Q: What does r²SCAN give for Ni2TiGe (Fm-3m)?
A: The DOS at the Fermi level is 0.53 per eV per atom.

Task: estimate the r²SCAN result for Al3 Sc12 Zr1 (P4/mmm).
Answer: DOS at the Fermi level 0.84 per eV per atom

Q: What does r²SCAN give for Au1 Cu2 Mg8 (C2/m)?
A: The DOS at the Fermi level is 0.33 per eV per atom.

Task: estimate the r²SCAN result for C1 P2 V6 (C2/m).
Answer: DOS at the Fermi level 0.52 per eV per atom

Task: estimate the r2SCAN+rVV10 result for As1 Ba2 Se5 (Cm).
Answer: DOS at the Fermi level 0.21 per eV per atom

Task: estimate the r²SCAN result for MgZrNiZn (F-43m).
Answer: DOS at the Fermi level 0.48 per eV per atom

Q: What does r²SCAN give for As4 Ni2 Pd2 Ti2 Zr1 (Pm)?
A: The DOS at the Fermi level is 0.20 per eV per atom.

Task: estimate the r²SCAN result for Co2TaGa (Fm-3m).
Answer: DOS at the Fermi level 0.18 per eV per atom

Q: What does r²SCAN give for Nb7V (I4/mmm)?
A: The DOS at the Fermi level is 1.25 per eV per atom.

Q: What does r2SCAN+rVV10 give for Am1 Fr1 Te2 (R-3m)?
A: The DOS at the Fermi level is 0.76 per eV per atom.

Task: estimate the r²SCAN result for B4 Mn1 Pr1 (Pbam).
Answer: DOS at the Fermi level 0.25 per eV per atom

Task: estimate the r²SCAN result for Al13 Mg16 (Cm).
Answer: DOS at the Fermi level 0.34 per eV per atom